{"compound": "CsCl-type lithium auride", "system": "elements: metals", "method": "r2SCAN", "E_form of the lowest-energy stoichiometric antisite pair [eV]": 1.03}
{"compound": "Cs1 Gd1 I4", "space_group": "Pbcm", "method": "r2SCAN", "volume per atom [Å³/atom]": 48.5}
{"compound": "V1 W1", "space_group": "Pm-3m", "method": "PBEsol", "mass density [g/cc]": 13.77, "signed distance to the hull of all other phases (positive above) [meV per atom]": 0, "electronic density of states at the Fermi level N(EF) [per eV per atom]": 0.78}
{"compound": "Ge2 I6 Zn1", "space_group": "Fdd2", "method": "r²SCAN+rVV10", "formation energy per atom [eV per atom]": -0.39}
{"compound": "CoPSe", "space_group": "Pbca", "system": "(001) surface, slab: large", "method": "the study of adsorption in HSE06+D4 (starting from r²SCAN+rVV10's structures)", "CO adsorption energy (HSE06+D4) [eV]": -1.55}
{"compound": "full-Heusler Co2MnSi", "system": "elements: metals", "method": "r2SCAN", "E_form of the lowest-energy stoichiometric antisite pair [eV]": 1.25}
{"compound": "Ba2 Cu19 Li9", "space_group": "P-3m1", "method": "r²SCAN+rVV10", "mass density [g/cc]": 4.96, "signed distance to the hull of all other phases (positive above) [meV per atom]": 27, "energy of cohesion [eV per atom]": 3.23, "electronic density of states at the Fermi level N(EF) [per eV per atom]": 0.38}
{"compound": "Sr4IrO6", "space_group": "R-3c", "method": "r²SCAN+rVV10", "remark": "the magnetic order is undecided", "net magnetization [Bohr magnetons per atom]": 0.09}
{"compound": "Ba2 O8 S2 Ta7", "space_group": "I4/mmm", "method": "r2SCAN", "formation energy per atom [eV per atom]": -2.38}
{"compound": "Li7MgSi8O7N9", "space_group": "P1", "method": "r²SCAN+rVV10", "volume per atom [Å³/atom]": 9.9}
{"compound": "potassium tetrasilicate", "space_group": "P6_3/m", "measured": "K2Si4O9 (phase not stated): density 2.335 g/cm³", "method": "r2SCAN", "mass density [g/cc]": 3.08, "signed distance to the hull of all other phases (positive above) [meV per atom]": -6, "energy of cohesion [eV per atom]": 5.92}
{"compound": "Ag1 Al1 S1 Se1", "space_group": "Pna2_1", "system": "substitutional Be impurity at the Al site (BeAl)", "method": "the study of a defect (r²SCAN+rVV10, against HSE06's band edges, with one trapped carrier's self-interaction removed)", "defect formation enthalpy at mid-gap EF under the growth conditions most favourable to the defect [eV]": 0.41}